non-crystalline Nb0.51Ti0.27La0.22O2.145 by r2SCAN (remark: a learned potential made the glass) => static dielectric constant 25.774
amorphous Hf87Ti13 oxide by r2SCAN (remark: a learned potential made the glass) => static dielectric constant 20.458
amorphous Al64B23Si13 oxide by r2SCAN (remark: a learned potential made the glass) => static dielectric constant 6.710
non-crystalline Sb9Se91 by r²SCAN+rVV10 (remark: a learned potential made the glass) => static dielectric constant 11.7
non-crystalline As10Ge15Se29Te46 by r²SCAN+rVV10 (remark: a learned potential made the glass) => static dielectric constant 18.8
non-crystalline Si0.76Al0.18B0.06O1.88 by r2SCAN (remark: a learned potential made the glass) => static dielectric constant 4.313
non-crystalline B0.6Al0.27Ge0.08P0.05O1.59 by r2SCAN (remark: a learned potential made the glass) => static dielectric constant 4.767
amorphous Sn48In38Ge14 oxide by r2SCAN (remark: a learned potential made the glass) => static dielectric constant 14.429
non-crystalline Hf0.52Y0.27Si0.21O1.865 by r2SCAN (remark: a learned potential made the glass) => static dielectric constant 15.443
amorphous Hf84Ti10Ta6 oxide by r2SCAN (remark: a learned potential made the glass) => static dielectric constant 18.560
non-crystalline Al0.77P0.23O1.73 by r2SCAN (remark: a learned potential made the glass) => static dielectric constant 6.863
non-crystalline B0.64Si0.36O1.68 by r2SCAN (remark: a learned potential made the glass) => static dielectric constant 3.779